Calculated properties

Task: estimate the PBE+D3(BJ) result for NbW2MoSe8 (niobium tungsten molybdenum selenide) (Pmm2) (uniaxial strain ∥ [001]: +3%).
Answer: volume 20.5 Å³ per atom

Task: estimate the PET-MAD-S 1.6 (machine-learned potential) result for Si5GeN8 (Cc).
Answer: volume 10.7 Å³ per atom